Calculated properties

Co4N12P6S [I-43m, #217] was studied in PET-OMat-S (machine-learned potential) (remark: not the ground state), where its aggregate compressional wave velocity VP equals 7.746 km/s, its shear sound speed (polycrystalline) equals 4.324 km/s and its elastic Debye temperature θD equals 625.4 K. Within PET-MAD-S 1.6 (machine-learned potential), yttrium dodecaboride [Fm-3m, #225] is found to have an aggregate compressional wave velocity VP of 11.79 km/s, a shear sound speed (polycrystalline) of 7.748 km/s and an elastic Debye temperature θD of 1261 K. Experiment gives YB12 (Fm-3m) a Debye temperature of 1064 K. Within r²SCAN, Hf2N4VZr [Pmmm, #47] is found to have an aggregate compressional wave velocity VP of 6.874 km/s, a shear sound speed (polycrystalline) of 4.042 km/s and an elastic Debye temperature θD of 594.9 K. Mo15Ti [Pm-3m, #221] was studied in EAM (force field), where its aggregate compressional wave velocity VP equals 6.434 km/s, its shear sound speed (polycrystalline) equals 3.468 km/s and its elastic Debye temperature θD equals 460.2 K. Within PBEsol, CsCrS2O8 [P-3] is found to have an aggregate compressional wave velocity VP of 4.262 km/s, a shear sound speed (polycrystalline) of 2.643 km/s and an elastic Debye temperature θD of 353.3 K. Cu4IrTa [F-43m, #216] was studied in PET-OMAD-S (machine-learned potential), where its aggregate compressional wave velocity VP equals 4.967 km/s, its shear sound speed (polycrystalline) equals 2.554 km/s and its elastic Debye temperature θD equals 368.3 K. Cu4RuTa [F-43m, #216] was studied in SevenNet-l3i5 (machine-learned potential), where its aggregate compressional wave velocity VP equals 5.159 km/s, its shear sound speed (polycrystalline) equals 1.921 km/s and its elastic Debye temperature θD equals 278.4 K. Within SevenNet-l3i5 (machine-learned potential), F4LiNa2 [Fd-3m, #227] is found to have an aggregate compressional wave velocity VP of 4.376 km/s, a shear sound speed (polycrystalline) of 1.690 km/s and an elastic Debye temperature θD of 239.8 K. Within PET-OMat-S (machine-learned potential), Heusler AlCo2Zr is found to have an aggregate compressional wave velocity VP of 6.037 km/s, a shear sound speed (polycrystalline) of 3.285 km/s and an elastic Debye temperature θD of 453.5 K. barium digermanide [I4/mmm, #139] was studied in PBEsol, where its aggregate compressional wave velocity VP equals 3.566 km/s, its shear sound speed (polycrystalline) equals 1.858 km/s and its elastic Debye temperature θD equals 211.3 K. Within r²SCAN, Cr3IrN [Pm-3m] (remark: doubtful) is found to have an aggregate compressional wave velocity VP of 5.429 km/s, a shear sound speed (polycrystalline) of 3.050 km/s and an elastic Debye temperature θD of 446.6 K. TiFeNiZn [F-43m] (on the lattice of TiFeNiAl) was studied in PET-OMat-S (machine-learned potential), where its aggregate compressional wave velocity VP equals 5.818 km/s, its shear sound speed (polycrystalline) equals 3.126 km/s and its elastic Debye temperature θD equals 447.5 K.